Calculations on Ta<sub>4</sub>CoNi (space group P4/mcc, no. 124) with r²SCAN yield a width of the hyperbolic region of 0.00 eV and an interband ε<sub>2</sub> averaged over 800–2500 nm of 50. With r²SCAN, we obtain for YNi<sub>4</sub>Ge (space group Cmmm, no. 65) a width of the hyperbolic region of 0.00 eV and an interband ε<sub>2</sub> averaged over 800–2500 nm of 47. With r2SCAN+rVV10, we obtain for Y<sub>8</sub>AsTe<sub>4</sub>Se<sub>3</sub> (space group R-3m, no. 166) a width of the hyperbolic region of 0.62 eV and an interband ε<sub>2</sub> averaged over 800–2500 nm of 21. With r²SCAN, we obtain for Mg<sub>8</sub>IrAu<sub>2</sub> (space group C2/m, no. 12) a width of the hyperbolic region of 0.00 eV and an interband ε<sub>2</sub> averaged over 800–2500 nm of 41. With r²SCAN, we obtain for Ti2Ta2Mo3 (space group C2/m) a width of the hyperbolic region of 0.00 eV and an interband ε<sub>2</sub> averaged over 800–2500 nm of 56. With r²SCAN, we obtain for AgInGa (space group Pmmm, no. 47) a width of the hyperbolic region of 0.00 eV and an interband ε<sub>2</sub> averaged over 800–2500 nm of 50. Calculations on YAg3Al (space group P21/m) with r²SCAN yield a width of the hyperbolic region of 0.00 eV and an interband ε<sub>2</sub> averaged over 800–2500 nm of 49. Calculations on LaRhPdIn (space group P-3m1, no. 164) with r²SCAN yield a width of the hyperbolic region of 0.00 eV and an interband ε<sub>2</sub> averaged over 800–2500 nm of 34. Calculations on Y3Se2 (space group P-3m1) with r2SCAN+rVV10 yield a width of the hyperbolic region of 0.00 eV and an interband ε<sub>2</sub> averaged over 800–2500 nm of 28. With r²SCAN, we obtain for Y<sub>2</sub>Rh<sub>3</sub>PtGe<sub>4</sub> (space group P-4m2, no. 115) a width of the hyperbolic region of 0.00 eV and an interband ε<sub>2</sub> averaged over 800–2500 nm of 42. With r²SCAN, we obtain for MgMoPt2 (space group P4/mmm) a width of the hyperbolic region of 0.00 eV and an interband ε<sub>2</sub> averaged over 800–2500 nm of 41. Calculations on Sr2Pd2Ag (space group C2/c) with r²SCAN yield a width of the hyperbolic region of 0.00 eV and an interband ε<sub>2</sub> averaged over 800–2500 nm of 25. Calculations on Ca<sub>2</sub>ScAu<sub>4</sub>Ga<sub>3</sub> (space group P-4m2, no. 115) with r²SCAN yield a width of the hyperbolic region of 0.00 eV and an interband ε<sub>2</sub> averaged over 800–2500 nm of 41. Calculations on BaCaLa2Pt (space group P4/mmm) with r²SCAN yield a width of the hyperbolic region of 0.00 eV and an interband ε<sub>2</sub> averaged over 800–2500 nm of 30. With r²SCAN, we obtain for AgAuZn<sub>4</sub> (space group C2/m, no. 12) a width of the hyperbolic region of 0.00 eV and an interband ε<sub>2</sub> averaged over 800–2500 nm of 36. Calculations on Ca<sub>5</sub>Pd<sub>2</sub>Ga (space group I4/mcm, no. 140) with r²SCAN yield a width of the hyperbolic region of 0.00 eV and an interband ε<sub>2</sub> averaged over 800–2500 nm of 39. Calculations on Ca<sub>2</sub>IrPd<sub>3</sub>Sn<sub>4</sub> (space group P-4m2, no. 115) with r²SCAN yield a width of the hyperbolic region of 0.00 eV and an interband ε<sub>2</sub> averaged over 800–2500 nm of 38. With r²SCAN, we obtain for Sc<sub>4</sub>PdZn<sub>2</sub>Al (space group R-3m, no. 166) a width of the hyperbolic region of 0.00 eV and an interband ε<sub>2</sub> averaged over 800–2500 nm of 27. With r²SCAN, we obtain for La3Mg3Zn8 (space group Immm) a width of the hyperbolic region of 0.00 eV and an interband ε<sub>2</sub> averaged over 800–2500 nm of 47. Calculations on HfCu<sub>2</sub>Zn<sub>3</sub> (space group P6/mmm, no. 191) with r²SCAN yield a width of the hyperbolic region of 0.00 eV and an interband ε<sub>2</sub> averaged over 800–2500 nm of 47. Calculations on Mn<sub>2</sub>Pd<sub>4</sub>AlSn (space group R-3m, no. 166) with r²SCAN yield a width of the hyperbolic region of 0.00 eV and an interband ε<sub>2</sub> averaged over 800–2500 nm of 26. With r2SCAN+rVV10, we obtain for Y<sub>8</sub>CTe<sub>3</sub>Se<sub>3</sub> (space group R-3m, no. 166) a width of the hyperbolic region of 0.00 eV and an interband ε<sub>2</sub> averaged over 800–2500 nm of 20. Calculations on Ga<sub>2</sub>Sn (space group P6<sub>3</sub>/mmc, no. 194) with r²SCAN yield a width of the hyperbolic region of 0.00 eV and an interband ε<sub>2</sub> averaged over 800–2500 nm of 98. With r²SCAN, we obtain for Sr<sub>2</sub>Pt<sub>7</sub>ZnP<sub>3</sub> (space group I-4m2, no. 119) a width of the hyperbolic region of 0.00 eV and an interband ε<sub>2</sub> averaged over 800–2500 nm of 41. Calculations on BaTiTe3 (space group C2221) with r2SCAN+rVV10 yield a width of the hyperbolic region of 0.33 eV and an interband ε<sub>2</sub> averaged over 800–2500 nm of 8.4. With r2SCAN+rVV10, we obtain for Ba<sub>2</sub>Y<sub>3</sub>S<sub>6</sub> (space group C2/m, no. 12) a width of the hyperbolic region of 0.00 eV and an interband ε<sub>2</sub> averaged over 800–2500 nm of 0.28. With r²SCAN, we obtain for La2SnO2 (space group I4/mmm) a width of the hyperbolic region of 1.64 eV and an interband ε<sub>2</sub> averaged over 800–2500 nm of 1.0. With r²SCAN, we obtain for Ca3Ni7In2 (space group R-3m) a width of the hyperbolic region of 0.00 eV and an interband ε<sub>2</sub> averaged over 800–2500 nm of 43. Calculations on BaPt<sub>2</sub>GaSn (space group P4/nmm, no. 129) with r²SCAN yield a width of the hyperbolic region of 0.00 eV and an interband ε<sub>2</sub> averaged over 800–2500 nm of 38. With r²SCAN, we obtain for Sc<sub>3</sub>Ni<sub>4</sub> (space group R-3, no. 148) a width of the hyperbolic region of 0.00 eV and an interband ε<sub>2</sub> averaged over 800–2500 nm of 47. With r²SCAN, we obtain for Sr<sub>6</sub>PdPt<sub>2</sub> (space group P-31m, no. 162) a width of the hyperbolic region of 0.00 eV and an interband ε<sub>2</sub> averaged over 800–2500 nm of 24. Calculations on Zr<sub>3</sub>Ir<sub>2</sub>Zn<sub>3</sub> (space group P-62m, no. 189) with r²SCAN yield a width of the hyperbolic region of 0.00 eV and an interband ε<sub>2</sub> averaged over 800–2500 nm of 56.